According to r2SCAN+rVV10, the reaction C(CH3)3* → H* + CH2C(CH3)2(g) (β-hydride elimination; the group's β H atom goes to the Ge atom that bore the alkyl) at the two atoms of one dimer (Ge-C(CH3)3 and Ge-H) on 2×1-reconstructed Si(001) with a single atomic layer of Ge at the surface, otherwise H-saturated (2.36 nm² surface cell) has a zero-point correction to the reaction energy (to the separated products) of -0.18 eV.
At the r2SCAN+rVV10 level, the reaction Si-N + HF → Si-F + H-N of one molecule with one Si-N bond in Si-rich hydrogenated amorphous silicon nitride (a-SiN:H, 13 at.% H, Si₅₂N₅₆H₁₆ supercell) (one typical site, r(Si–N) = 1.71 Å, CN of attacked Si = 1 H + 3 N, CN of leaving N = 3 Si, θ(Si–N–Si) = 115°, 118° from the reacting bond) (remark: the glass is a bond-switching model; the attacked bond doesn't fully break) shows a zero-point correction to the reaction energy (from the free gas and the empty glass) of 0.13 eV.
At the r2SCAN+rVV10 level, the reaction CH2CH(CH3)2* → H* + CH2C(CH3)2(g) (β-hydride elimination; the group's β H atom goes to a surface Si atom that is two bonds from its site) at the two atoms of one dimer (Si-CH2CH(CH3)2 and Si-H) on otherwise adsorbate-free Si(001)-(2×1) (2.36 nm² surface cell) (remark: a state with two lone dangling bonds may have a lower, spin-polarized form) shows a zero-point correction to the reaction energy (to the separated products) of -0.12 eV.
At the r2SCAN+rVV10 level, the etch step (*O)3Zr(OH) + HF(g) + H2O(g) → (*O)3ZrF + H2O(g) + H2O(g) (HF replacing OH, with H2O as the proton's relay; Zr in place of the reacting Si atom) on α-cristobalite SiO₂(101) at a single-silanol coverage of 4.9 groups/nm² (1.63 nm² surface cell) shows a zero-point correction to the reaction energy (from the separated reactants to the separated products) of 0.02 eV.
At the r2SCAN+rVV10 level, the ligand transfer O* + SF4 → O-SF3* + F*, which hands F to a top Hf atom (originally bonded to 6 O) on adsorbate-free m-HfO₂(-111) (1.31 nm² surface cell) shows a zero-point correction to the reaction energy (from the separated reactants to the product) of 0.02 eV.
At the r2SCAN+rVV10 level, the reaction AlHMe2 → AlMe2* + H* (dissociative adsorption) on pristine Ir(111) surface (1.02 nm² surface cell) (remark: other bonds change too) shows a zero-point correction to the reaction energy (from the separated reactants to the product) of 0.09 eV.
According to r2SCAN+rVV10, the etch step *ReF5 + *F → ReF6(g) (the Re is an adatom, and takes F from the terrace) on Re(0001) at a terrace loading of 1.0 F/nm² (1.05 nm² surface cell) (remark: the open-shell product is less sure) has a zero-point correction to the reaction energy (to the separated products) of 0.01 eV.
At the r2SCAN+rVV10 level, the reaction TiCl4 → TiCl3* + Cl* (dissociative adsorption) on Mo(110), with half a layer of O in threefold hollows (2×1) (1.12 nm² cell) shows a zero-point correction to the reaction energy (from the separated reactants to the product) of 0.02 eV.
At the r2SCAN+rVV10 level, the reaction Si-N + H2S → Si-SH + H-N of one molecule with one Si-N bond in amorphous Si₃N₄ network (one 1.65 Å bond screened for low saddle-point and product energies, nearest neighbours 4 N for the attacked Si and 3 Si for the leaving N, whose remaining bonds lie 118° and 132° from this one) (remark: a learned potential made the glass; the molecule splits at another bond first; the attacked bond doesn't fully break) shows a zero-point correction to the reaction energy (from the free gas and the empty glass) of 0.22 eV.
At the r2SCAN+rVV10 level, the etch step *Ru + *OH + HBr(g) → *Ru-Br + H2O(g) (HBr turning OH into H2O; once the site has reacted with 1 HBr) on Ru(0001), with a quarter layer of O in hcp hollows (2×2) (1.01 nm² surface cell) (remark: other bonds change too; the reference surface relaxed to a lower form) shows a zero-point correction to the reaction energy (from the separated reactants to the separated products) of 0.09 eV.
According to r2SCAN+rVV10, the etch step *PtF4 + *F → PtF5(g) (the Pt is an adatom, and takes F from the terrace) on Pt(111) with 0.9 F per nm² on its terrace (1.07 nm² cell) (remark: its electronic state is in doubt; the initial surface has a lower form; the open-shell product is less sure) has a zero-point correction to the reaction energy (to the separated products) of 0.01 eV.
According to r2SCAN+rVV10, the reaction Al(CH3)3(g) → Al(CH3)2* + CH3* (dissociative adsorption; Al(CH3)2 goes to the C atom and CH3 to the Si atom) at an atom of a step's edge and a top atom bonded to it (bare C and bare Si) on otherwise H-passivated 4H-SiC(0001) surface with bilayer-high steps (2.62 nm² surface cell) has a zero-point correction to the reaction energy (from the separated reactants to the product) of 0.06 eV.
According to r2SCAN+rVV10, the reaction OH* + aniline → NHPh* + H2O (surface group's replacement) on MgO(111) hydroxylated to 13.1 bridging OH per nm² (0.91 nm² surface cell) (remark: the product isn't quite the equation's) has a zero-point correction to the reaction energy (from the separated reactants to the separated products) of -0.09 eV.
According to r2SCAN+rVV10, the ligand transfer F* + AlCl(CH3)2 → CH3* + AlFCl(CH3), which hands CH3 to a top Al atom (originally bonded to 3 O and 3 F) on fluorinated α-Al₂O₃(0001) with 15.3×10¹⁴ F/cm² (1.37 nm² surface cell) (remark: a surface atom is also pulled from its site; the product has a lower form) has a zero-point correction to the reaction energy (from the separated reactants to the separated products) of -0.01 eV.
According to r2SCAN+rVV10, the etch step (*Ge)2(*GeCl)GeCl + Cl(g) → (*Ge)2GeCl2 + *GeCl• (Cl• breaking the Ge-Ge dimer bond) on (2×1)-reconstructed Ge(100) carrying one Cl on every dimer atom (1.28 nm² surface cell) (remark: without the halogen atom's spin-orbit coupling) has a zero-point correction to the reaction energy (from the separated reactants to the product) of 0.03 eV.
At the r2SCAN+rVV10 level, the etch step *ZrF5 + *O + HF(g) + HF(g) → *ZrF5-F + *O-H + HF(g) (HF splitting its H-F bond over ZrF5 and O, with a second HF as the proton's relay) on fluorinated monoclinic ZrO2(-111), with 18.0 F per nm² (1.33 nm² cell) (remark: other bonds change too; the product isn't quite the equation's; the surface is metastable, as it has a lower form) shows a zero-point correction to the reaction energy (from the separated reactants to the separated products) of 0.12 eV.